Sc$_2$Ni$_5$RhB$_4$ (space group Cmmm)
functional: GGA-PBEsol
remark: doubtful: the cell and its end members may not have kept one structure
energy of mixing ΔE$_{mix}$ (reference states: ScRh$_3$B$_2$ and ScNi$_3$B$_2$, both in space group P6/mmm): -3.217 meV atom⁻¹